Computed values

gas-phase dissociative ionization e⁻ + SnMe3(SMe) → SnMe2(SMe)⁺ + CH3 + 2 e⁻; PBE0-D3(BJ)//ωB97X-D3(BJ) (remark: not checked against measurements); 0 K thermochemical threshold energy 9.08 eV
gas-phase dissociative electron attachment e⁻ + Sc(SiMe3)Cl2 → ScCl2 + SiMe3⁻; r2SCAN-D4//ωB97X-D3(BJ) (remark: not checked against measurements); 0 K thermochemical threshold energy 1.49 eV
WOBr + O⁺ + 2e⁻ channel in the electron ionization of gas-phase WO2Br; CCSD(T)//ωB97X-D3(BJ) (remark: not checked against measurements; a large triples correction); 0 K thermochemical threshold energy 20.61 eV
gas-phase dissociative electron attachment e⁻ + Ta(NtBu)F2 → TaF2 + NtBu⁻; PBE0-D3(BJ)//ωB97X-D3(BJ) (remark: not checked against measurements; a ground state's spin is unsure); 0 K thermochemical threshold energy 5.62 eV